Computed values

crystal & symmetry & system & method & remark & E_form [eV] \\
\hline
ordered Hf₀.₅Zr₀.₅Al₂ & F-43m, cubic & V_Zr⁰ center, 24-atom supercell, referenced to the pure elements & LAK & doubtful: it includes the strain energy of another functional's geometry & 3.24 \\
Cd₅Mg₃S₆Se₂ & Cm, monoclinic & Mgᵢ⁰ center, 32-atom supercell, referenced to the pure elements & HSE06 & doubtful: it includes the strain energy of another functional's geometry & 1.96 \\
PdSrSb & I4₁md, tetragonal & V_Sb⁰ center, 30-atom supercell, referenced to the pure elements & LDA & doubtful: it includes the strain energy of another functional's geometry & 3.24 \\
Hf4CN3 & C2/m & neutral N vacancy (site 4 of 4), 48-atom cell, from the pure elements & vdW-DF3-opt2 & doubtful: it includes the strain energy of another functional's geometry & 3.52 \\
MnNaCs₂H₆ & P-3m1, trigonal & V_Mn⁰ center, 60-atom supercell, referenced to the pure elements & PET-OMat-S (machine-learned potential) & - & 1.69 \\
HgPd₅Se & P4/mmm, tetragonal & V_Hg⁰ center, 28-atom supercell, referenced to the pure elements & PBEsol & - & 2.44 \\
MoSi2C3 & P63mc & neutral C-on-Si antisite (site 1 of 2), 48-atom cell, from the pure elements & r2SCAN & - & 4.06 \\
Mo₃TiS₄Se₄ & P3m1, trigonal & V_S⁰ center (site 1 of 4), 36-atom supercell, referenced to the pure elements & HSE06+D3(BJ) & doubtful: it includes the strain energy of another functional's geometry & 4.09 \\
RbNiC2N2Br & I4/mmm & neutral Rb vacancy, 28-atom cell, from the pure elements & PBEsol & - & 3.48 \\
In₂AgNaTe₄ & I-4, tetragonal & V_Na⁰ center, 32-atom supercell, referenced to the pure elements & TM & doubtful: it includes the strain energy of another functional's geometry & 2.36 \\
AlGa₄As₂Sb₃ & Cm, monoclinic & V_Ga⁰ center (next to 2 As and 2 Sb), 30-atom supercell, referenced to the pure elements & HSE06 & doubtful: it includes the strain energy of another functional's geometry & 3.30 \\
IrPt7 & Fm-3m & neutral H interstitial, 32-atom cell, Ir-rich & rMS-RPBEl & doubtful: it includes the strain energy of another functional's geometry & 0.77 \\